Task: estimate the r2SCAN+rVV10 result for the (021) surface plane of AgSn2Se3 [No. 12].
Answer: surface energy per unit area 0.46 J/m2